Computed values

HSE06 predicts that ordered In0.4Ga0.6P [Imm2] has a lattice parameter a of 3.980 Å, a lattice constant b of 20.00 Å, a cell parameter along the c axis of 5.629 Å, a calculated density of 4.402 g/cm^3, an average nearest-neighbour interatomic distance of 2.399 Å and a minimum first-shell distance around Ga of 2.362 Å.

PBEsol predicts that CrAu3 [I4/mmm] has a volume per atom of 16.4 Å3/atom.

r2SCAN predicts that Sc5AsS4 [Immm] has an incompressibility of 102 GPa.

r2SCAN+D3(BJ)-ATM gives C14H22CuN4 [P-1] a net spin moment of 0.02 μB/atom.

r2SCAN+rVV10 predicts that Al2B5N4As3 [Imm2] has a volume per atom of 11.9 Å3/atom.

GFN1-xTB (tight binding) predicts that Pd6Pt [C2/m] has a volume per atom of 16.0 Å3/atom.

r2SCAN gives C6H11I3N2O [P21/c] a lowest zone-centre optic mode frequency (negative when imaginary) of 10.66 cm^-1.

rMS-RPBEl gives Mn3O [P6322] (remark: not the ground state) a calculated energy gap of 0.00 eV.